Calculated properties

C₁₄H₁₃BrO₄ [P1̄]
functional: r²SCAN+rVV10
mean Bader effective charge QB of C: 0.28 e
mean Bader effective charge QB of H: 0.08 e
mean Bader effective charge QB of O: -1.19 e
mean Bader effective charge QB of Br: -0.09 e

La₃Ir₂PtZn₃ [P6̄2m]
functional: r²SCAN
mean Bader effective charge QB of La: 1.44 e
mean Bader effective charge QB of Ir: -1.60 e
mean Bader effective charge QB of Pt: -1.42 e
mean Bader effective charge QB of Zn: 0.10 e

La2Pd4ZnAl3 [P-4m2]
functional: r²SCAN
mean Bader effective charge QB of La: 1.57 e
mean Bader effective charge QB of Pd: -1.85 e
mean Bader effective charge QB of Zn: 0.10 e
mean Bader effective charge QB of Al: 1.39 e

La2PdRhO6 [C2/m]
functional: r²SCAN
mean Bader effective charge QB of La: 2.13 e
mean Bader effective charge QB of Pd: 0.88 e
mean Bader effective charge QB of Rh: 1.59 e
mean Bader effective charge QB of O: -1.12 e

HfAuZn₃ [Pnma]
functional: r²SCAN
mean Bader effective charge QB of Hf: 1.07 e
mean Bader effective charge QB of Au: -1.06 e
mean Bader effective charge QB of Zn: 0.00 e

Y₂TaRu₃ [Cmmm]
functional: r²SCAN
mean Bader effective charge QB of Y: 1.53 e
mean Bader effective charge QB of Ta: 1.22 e
mean Bader effective charge QB of Ru: -1.42 e

Zr₃Ni₈Cu [R3m]
functional: r²SCAN
mean Bader effective charge QB of Zr: 1.55 e
mean Bader effective charge QB of Ni: -0.56 e
mean Bader effective charge QB of Cu: -0.19 e

Hf₂Cu₃Ga₄ [Cmce]
functional: r²SCAN
mean Bader effective charge QB of Hf: 1.43 e
mean Bader effective charge QB of Cu: -0.49 e
mean Bader effective charge QB of Ga: -0.35 e

Na2PbHf3O8 [R3m]
functional: r²SCAN
mean Bader effective charge QB of Na: 0.89 e
mean Bader effective charge QB of Pb: 1.35 e
mean Bader effective charge QB of Hf: 2.67 e
mean Bader effective charge QB of O: -1.39 e

Sr3Cu8Zn3 [Immm]
functional: r²SCAN
mean Bader effective charge QB of Sr: 1.33 e
mean Bader effective charge QB of Cu: -0.45 e
mean Bader effective charge QB of Zn: -0.13 e

BaHfCl₆ [C2/c]
functional: r²SCAN+rVV10
mean Bader effective charge QB of Ba: 1.63 e
mean Bader effective charge QB of Hf: 2.49 e
mean Bader effective charge QB of Cl: -0.69 e

PdF₂ [P2₁/c]
functional: r²SCAN+rVV10
mean Bader effective charge QB of Pd: 1.19 e
mean Bader effective charge QB of F: -0.59 e